Computed values

- SnBiSbTe₄ [P2₁/m]: r²SCANh computed direct band gap 0.881 eV
- Ca₂ScNbO₆ [Fm-3m]: DFT-HSE06 computed direct band gap 4.342 eV
- SrGe2Se3 [Immm]: DFT-HSE06 computed direct band gap 1.480 eV
- Na₄MgSi₂Se₆ [C2], -3% uniaxial strain along [100], other dimensions held: DFT-PBEsol computed direct band gap 2.761 eV; vs experiment: unstrained Na4MgSi2Se6 (monoclinic, C2): band gap = 2.85 eV